DFT results

## Ti3NiTe6 (space group R-3)
HSE06 hybrid DFT results
heat of formation: -0.71 eV per atom

## Ir₃Pd₅ (space group P4/mmm)
SevenNet-l3i5 (machine-learned potential) results
heat of formation: 0.11 eV per atom

## Cs₃TaS₄ (space group I4̄2m)
HSE06 hybrid DFT results
heat of formation: -1.32 eV per atom

## Pd₄Ge (space group P4/nbm)
PET-OMAD-S (machine-learned potential) results
heat of formation: -0.32 eV per atom

## Sr3Ni (space group P6322)
DFT (PBEsol) results
heat of formation: 0.01 eV per atom

## Tl₃NbP₂Cl₂ (space group Fmm2)
rev-vdW-DF2 results
heat of formation: -0.44 eV per atom

## Sr₂Au₂TiSe₅ (space group C2/m)
r2SCAN meta-GGA results
heat of formation: -1.23 eV per atom

## Co₂Pt₃Ni₂ (space group Cm)
MACE-MPA-0 (machine-learned potential) results
heat of formation: -0.04 eV per atom

## Cu₂HgTiS₄ (space group I4̄2m)
r2SCAN meta-GGA results
heat of formation: -0.72 eV per atom

## CsSnI₂Br (space group Pmmm)
optB88-vdW results
heat of formation: -1.37 eV per atom

## In₂STe₂ (space group Imm2)
WC results
heat of formation: -0.33 eV per atom

## Sc₂CoAl (space group P4/mmm)
DFT (PBEsol) results
heat of formation: -0.42 eV per atom

## PtWS₄ (space group C2/m)
rev-vdW-DF2 results
heat of formation: -0.43 eV per atom

## 1T-TiS₂
SCAN+rVV10 results
heat of formation: -1.58 eV per atom
measured: formation enthalpy = -400.8 kJ/mol (298.15 K)

## W₃NbS₂Se₄Te₂ (space group P3m1)
r²SCAN+D3(BJ) results
heat of formation: -0.61 eV per atom

## RuAuCd2In2 (space group P4/mmm)
DFT (PBEsol) results
heat of formation: 0.07 eV per atom

## CoPd3 (space group Cmmm)
HSE06 hybrid DFT results
heat of formation: -0.28 eV per atom

## PdHg₂Zn₂ (space group R3̄m)
HSE06 hybrid DFT results
remark: doubtful: it includes the strain energy of another functional's geometry
heat of formation: -0.15 eV per atom

## Au₂Cu₂SnBi (space group Cmcm)
PET-OMat-S (machine-learned potential) results
heat of formation: -0.05 eV per atom

## Cr₂Fe₅Ni (space group I4/mmm)
r2SCAN meta-GGA results
remark: doubtful
heat of formation: 0.10 eV per atom

## Al₂GaSb₂As (space group I4mm)
rMS-RPBEl results
heat of formation: 0.00 eV per atom

## Zr₂Ti₂Fe₂As₃ (space group P1)
r2SCAN meta-GGA results
heat of formation: -0.69 eV per atom

## GdInCl6 (space group C2/c)
MACE-MPA-0+D3(BJ) (machine-learned potential) results
heat of formation: -1.91 eV per atom

## Li₂AgF₃ (space group P3̄m1)
HSE06 hybrid DFT results
heat of formation: -2.38 eV per atom

## Ti₃Co₅ (space group Cmmm)
r2SCAN meta-GGA results
remark: doubtful: it includes the strain energy of another functional's geometry
heat of formation: -0.26 eV per atom

## Pd₂PtSn₄ (space group C2/m)
DFT (PBEsol) results
heat of formation: -0.48 eV per atom

## PdNi₂AgIn₂ (space group Cmmm)
DFT (PBEsol) results
heat of formation: -0.05 eV per atom

## ZrCoPtAl (space group F4̄3m)
r2SCAN meta-GGA results
heat of formation: -0.87 eV per atom

## ZrWCrC (space group P-6m2)
BEEF-vdW results
heat of formation: 0.05 eV per atom

## SiH3Cl (space group Cmc21)
rVV10 results
heat of formation: -0.38 eV per atom

## B₂Al₄Sb₃As₃ (space group P3m1)
DFT (PBEsol) results
heat of formation: 0.01 eV per atom

## SiC (space group P3m1)
r2SCAN meta-GGA results
heat of formation: -0.35 eV per atom
measured: SiC (phase not stated): formation enthalpy = -67 kJ/mol (298 K)